DFT results

PBEsol ΔSCF on r²SCAN+rVV10 geometries predicts that a surface Ti atom (bonded to 5 N, and to Cl of the adsorbate; 0.1 Å above the adsorbate-free surface's top heavy atom; one of 2 alike) beside the adsorbed product of the step HfCl3* → HfCl2* + Cl* (earlier: HfCl4 dissociates at its bond to Cl) on TiN(100) (clean surface) (adsorbate coverage of 0.86 per nm²) (remark: its lab check passed, but had no case like this; the product may have lower forms) has a Ti 2p3/2 relative binding energy (substrate line set to zero) of 0.47 eV.
r²SCAN ΔSCF on r²SCAN+rVV10 geometries gives a surface Ti atom (bonded to 6 Si, and to O and N of the adsorbate; 0.1 Å above the adsorbate-free surface's top heavy atom) beside intact adsorbed NO on clean C54-TiSi2(001) slab (adsorbate coverage of 0.64 per nm²) (remark: its lab check passed, but had no case like this; the thin slab distorts; the surface is metastable, as it has a lower form; at best metastable, as a reacted form is lower) a Ti 2p3/2 relative binding energy (substrate line set to zero) of 0.85 eV, an initial-state component of the Ti 2p3/2 binding energy shift with respect to the substrate line of 1.06 eV and a final-state contribution to the Ti 2p3/2 core-level shift relative to the substrate peak of -0.21 eV.